HISS run on Bi2Sb2Se3Te3, Bi_Te⁰ center (3-fold site) in a sheet, 20 atoms/cell (remark: doubtful) finished: E_vac − E_CBM = 4.95 eV
PBEsol0 run on Bi2S2Te in C2/m finished: calculated band gap = 2.51 eV
HSE06 run on LaScGa2 in Fm-3m, neutral H interstitial, 32-atom cell finished: electronic density of states near the Fermi level (within about 0.4 eV) = 0.366 states/eV per atom
r2SCAN+SOC run on Zr3Ta4C7 in P-1, V_C⁰ center (site 2 of 4), 42 atoms/cell finished: electronic density of states near the Fermi level (within about 0.4 eV) = 0.238 states/eV per atom